Simulation summary

DFT-PBE gives rock-salt hafnium carbide (No. 225) a lattice constant a of 4.652 Å. As measured, it has a = 4.646 Å (NaCl type).
MS2 predicts that the (11-20) surface of NaScSTe (R3m) (6.0 Å film) (remark: doubtful: it includes the strain energy of another functional's geometry) has a surface energy of 0.70 J/m².